First-principles data

Si6Ge5Sn in Cm by GFN1-xTB (tight binding) => bulk modulus 76 GPa
rhombohedral Co3NiSi8 in R-3m by DFT (r2SCAN) => density of states within about 0.4 eV of the Fermi level 0.247 states/eV per atom